{"compound": "a-SiO2 with OH coverage of 4.1 nm⁻²", "system": "C atom (in C4H10O2Si; bonded to 2 H, O and C; one of 2 alike) of the adsorbed product of the step O-H* + O-Si(OEt)3* → (O)2Si(OEt)2* + EtOH (earlier: Si(OEt)4 binds at O-H and loses OEt as EtOH), surface coverage 0.69 nm⁻²", "method": "PBEsol ΔSCF on r2SCAN+rVV10 geometries", "remark": "not checked against measurements; one small patch, and a learned potential made the glass; the surface is metastable, as it has a lower form; the product may have lower forms", "core-level C 1s binding-energy shift (relative to C bonded to 2 H, O and C in gaseous Si(OEt)4) [eV]": 0.18}
{"compound": "hydroxylated HfO2 (monoclinic) (-111), 2.3 terminal + 2.3 bridging OH/nm^2", "system": "reaction O-Hf(OMe)3* + H2O → O-Hf(OH)(OMe)2* + MeOH (co-reactant's ligand exchange; following O-H* + Hf(OMe)4 → O-Hf(OMe)3* + MeOH; the grafted Hf is bonded to two O of the surface), A = 1.31 nm² per surface cell", "method": "r2SCAN+rVV10", "remark": "not checked against measurements", "adsorption energy before reaction, E(adsorbed) − E(separated) [eV]": -1.35, "energy of reaction between isolated reactants and isolated products [eV]": 0.14, "energy of reaction from isolated reactants to adsorbed products, before any product desorbs [eV]": -0.57, "desorption energy of the gaseous product [eV]": 0.71}
{"compound": "bare non-crystalline InGaZnO4", "system": "surface In atom (bonded to 4 O, and to Cl of the adsorbate; 1.0 Å below the adsorbate-free surface's top heavy atom) beside intact adsorbed InCl3, surface coverage 0.86 nm⁻²", "method": "HSE06 ΔSCF on r2SCAN+rVV10 geometries", "remark": "its lab check passed, but had no case like this; one small patch, and a learned potential made the glass", "ΔEB(In 3d5/2) relative to the substrate line [eV]": 0.01}
{"compound": "Et2S adsorbed on bare Cu(111)", "system": "coverage 1.14 per nm², intact", "method": "rev-vdW-DF2", "remark": "the same calculation in r2SCAN+rVV10 missed its lab check", "adsorption energy, negative when adsorption is favourable [eV]": -1.01}
{"compound": "amorphous MoO3 with 4.1 OH/nm² (model of the native oxide on Mo)", "system": "reaction O-H* + HfI4 → O-HfI3* + HI, A = 1.46 nm² per cell", "method": "optB88-vdW//r2SCAN+rVV10", "remark": "r2SCAN+rVV10 missed its lab check on barriers; one patch of a glass that a learned potential made", "ETS relative to the separated reactants [eV]": -0.82}
{"compound": "interstitial H in non-crystalline In-Ga oxide of metal ratio In:Ga = 1:5", "system": "180-atom cell, configuration 5, Fermi energy at the conduction band edge, ½H2 reference", "method": "r²SCAN", "remark": "a learned potential made the glass; the activation energy is too high, to judge by measurements", "formation energy of the most stable site plus percolation barrier for migration, charge +1 [eV]": 0.65}
{"compound": "Si0.5Ge0.5(100)-(2×1), with one Cl on each dimer atom, after replacing 3.3 Cl per nm² by F", "system": "reaction Cl(surface) + 1/2 F2(g) → F(surface) + 1/2 Cl2(g), 1.23 nm² cell", "method": "RPBE//r2SCAN+rVV10", "remark": "r2SCAN+rVV10 missed its lab check on metals; one random arrangement of the alloy", "ΔEr averaged over coverage from 0 to this value [eV]": -2.04}
{"compound": "decomposition of adsorbed CH2C(C)O to adsorbed CH2CO and adsorbed atomic carbon on the Ru(10-15) surface", "method": "r2SCAN+rVV10//rev-vdW-DF2", "remark": "the same calculation in rev-vdW-DF2 missed its lab check", "activation energy (Ea) relative to the adsorbed reactant state [eV]": 1.52}
{"compound": "a-AlN", "system": "reaction Al-N + HF → Al-F + H-N of one molecule with one Al-N bond, at one 1.86 Å bond picked as typical, with the attacked Al bonded to 4 N, and the leaving N to 4 Al at angles of 84°, 112° and 136° to the bond, in the product", "method": "r2SCAN+rVV10", "remark": "a learned potential made the glass; other bonds change too; the molecule falls apart with no barrier; the attacked bond doesn't fully break", "net atomic charge on the attacked Al (Bader) [e]": 2.44, "Bader charge on the leaving N atom [e]": -1.94, "Bader charge of the fluorine from the molecule [e]": -0.93, "Bader charge q(H) of the transferred atom [e]": 0.30}
{"compound": "silicon (100) surface in the 2×1 reconstruction with one fluorine atom at each end of every dimer", "system": "etch step (*Si)2(*SiF)SiF + HF(g) → (*Si)(*SiF)SiF2 + *SiH (HF breaking the Si-Si back bond; doped with As; As in place of a subsurface Si, two bonds from the site), simulation cell of 1.18 nm²", "method": "r2SCAN+rVV10", "remark": "a state is metallic, and so sensitive to the k-mesh", "Si-F distance at the transition state (a bond that the reaction forms) [Å]": 1.88, "Si-H distance at the transition state (a bond that the reaction forms) [Å]": 1.95, "scissile F–H bond length in the transition structure [Å]": 1.06, "scissile Si–Si bond length in the transition-state geometry [Å]": 2.78, "TS imaginary frequency (lower bound) [cm⁻¹]": 449}
{"compound": "otherwise H-covered 4H-SiC(0001) with bilayer steps", "system": "reaction SiH3* + H* → SiH2* + H2(g) (elimination from an adsorbed fragment; the group's H leaves with the other site's H, and its Si atom bonds to that site) at an atom of a step's edge and the lower terrace's nearest (C-SiH3 and Si-H), 2.62 nm² cell", "method": "ωB97M-V//r2SCAN+rVV10", "remark": "not checked against measurements; a lower path may exist", "activation energy relative to the initial point of the path [eV]": 3.23, "reverse reaction barrier relative to the adsorbed product state [eV]": 2.39}
{"compound": "the aqueous cleavage of the Si-N bond of Si(NH2)2F-NHSiH3 (a cluster model of silicon nitride) by water (helped by ethylenediamine)", "system": "3 further explicit waters, etchant at 1 mol/L, associative path", "method": "LC-ωPBE-D3(BJ)/SMD//B3LYP-D4", "remark": "this method missed its lab check; the change with temperature is unreliable; probably overstates the barrier, as another protonated group would leave first; ωB97M-V's Si-N barriers are far below those from measured etch rates", "common logarithm of the transition-state theory (TST) rate per bond per second in 1 molar etchant at 80 °C": 4.1}
{"compound": "amorphous Ga2O3", "system": "O atom (neighbours Ga at 1.88 Å (which has 4 O), Ga at 1.89 Å (3 O), Ga at 1.92 Å (4 O); 2.89 Å from the defect) at an O vacancy (charge +1; the missing O was bonded to 3 Ga; nearest metals Ga at 1.8 Å, Ga at 1.8 Å, Ga at 1.9 Å, Ga at 3.4 Å and Ga at 3.5 Å)", "method": "HSE06 on r2SCAN geometries", "remark": "a learned potential made the glass; this form is never the stable one in HSE06", "l = 0 component of the spin population in the atom's PAW augmentation sphere [electrons]": 0.007, "α minus β p-electron population in the atom's PAW sphere [electrons]": 0.058}
{"compound": "bare (110)-oriented molybdenum surface", "system": "surface Mo atom (bonded to H and 10 Mo, and to C of the adsorbate; level with the adsorbate-free surface's top heavy atom; one of 2 alike) beside reacted SiMe2(NMe2)2 (split into C5H15N2Si (on Mo) and CH3 (on Mo)), surface coverage 0.89 nm⁻²", "method": "RPBE ΔSCF on r2SCAN+rVV10 geometries", "remark": "its lab check passed, but had no case like this; other products may be lower", "binding energy Eb of the molybdenum 3d5/2 level with respect to the Fermi energy after calibration to one experimental line [eV]": 227.72, "ΔEB(Mo 3d5/2) relative to the substrate line [eV]": -0.18}
{"compound": "amorphous In-Ga-Zn-O (In:Ga:Zn = 5:1:6)", "system": "O atom (neighbours Zn at 1.97 Å (which has 4 O), Zn at 1.97 Å (4 O), In at 2.08 Å (5 O), Zn at 2.19 Å (5 O)), quenched, defect-free, sample ID 2, 1 eV broadening applied, energy calibrant: measured ZnO peak", "method": "r2SCAN with half a core hole", "remark": "not checked against measurements; a learned potential made the glass", "cross section at the 1st of 5 maxima in the O K-edge NEXAFS spectrum [Mb]": 0.78, "O K-edge XAS peak cross-section (peak 2 of 5) [Mb]": 0.78, "maximum cross-section of the 3rd of 5 peaks in the O K-edge absorption spectrum [Mb]": 1.08, "O K-edge absorption cross section at the 4th of 5 peaks [Mb]": 0.64, "O K-edge absorption cross section at the 5th of 5 peaks [Mb]": 0.43}
{"compound": "gas-phase reaction Cu(nacnac)(CNMe) → Cu(nacnac) + CNMe", "system": "CNMe: methyl isocyanide, nacnac: N,N'-dimethyl-2,4-pentanediiminato", "method": "r2SCAN-D4//PBE0-D3(BJ)", "remark": "this method missed its lab check", "bond dissociation enthalpy at 298 K [kJ/mol]": 178.0}